DFT results

tetragonal Pt5Au (P4/mmm), gallium at the platinum position (site 3 of 3), 1/20 substitution
functional: LDA
density of states N(E) averaged over approximately E_F ± 0.4 eV: 1.180 states/eV per atom

monoclinic Co2Ni8Zn (C2/m)
functional: r²SCAN
density of states N(E) averaged over approximately E_F ± 0.4 eV: 0.926 states/eV per atom
spin polarization P close to the Fermi level: -67.57 %
maximum local spin moment: 2.014 μ_B

monoclinic Ta2V2GaGe (C2/m)
functional: r²SCAN
density of states N(E) averaged over approximately E_F ± 0.4 eV: 0.636 states/eV per atom
shear modulus (VRH average): 112.4 GPa
E_VRH: 283.9 GPa
ΔH_mix relative to TaVGa (Imma) and TaVGe (Imma): -19.76 meV atom⁻¹
Poisson's ratio (Voigt–Reuss–Hill average): 0.263
longitudinal acoustic velocity (polycrystalline average): 5.597 km/s

rhombohedral Ca2Pd3Bi (R-3m), strontium at the calcium position, doped with 25% strontium
functional: vdW-DF-cx
density of states N(E) averaged over approximately E_F ± 0.4 eV: 0.449 states/eV per atom

Ga3Al3N4As2 (P3m1)
functional: HSEsol
density of states N(E) averaged over approximately E_F ± 0.4 eV: 0.075 states/eV per atom

Hf2Ta2V3C7 (R3m)
functional: HSE06
density of states N(E) averaged over approximately E_F ± 0.4 eV: 0.272 states/eV per atom

cubic USi3 (uranium trisilicide) (Pm-3m), hafnium at the uranium position, doped with 12.5% hafnium
functional: GGA-PBEsol
density of states N(E) averaged over approximately E_F ± 0.4 eV: 0.775 states/eV per atom

NiAs-type titanium monosulphide, tantalum at the titanium position, 1/18 substitution
functional: r²SCAN
density of states N(E) averaged over approximately E_F ± 0.4 eV: 0.593 states/eV per atom

tetragonal FePt2Ni (P4/mmm), gold at the nickel position, 1/8 substitution
functional: GGA-PBEsol
density of states N(E) averaged over approximately E_F ± 0.4 eV: 0.967 states/eV per atom
spin polarization P close to the Fermi level: -52.83 %
net magnetic moment of the simulation cell (spin only): 36.82 μ_B
maximum local spin moment: 3.195 μ_B

ScAg2Sb (P4/mmm), Hf substituting for Sc, 1 in 8
functional: r2SCAN-L
density of states N(E) averaged over approximately E_F ± 0.4 eV: 0.314 states/eV per atom

orthorhombic InGa3N2As2 (Cmm2)
functional: r²SCAN
density of states N(E) averaged over approximately E_F ± 0.4 eV: 0.106 states/eV per atom

monoclinic Ca3Pt2Ga9 (C2/m), neutral calcium-on-platinum antisite, 28-atom host supercell
functional: optPBE-vdW
density of states N(E) averaged over approximately E_F ± 0.4 eV: 0.288 states/eV per atom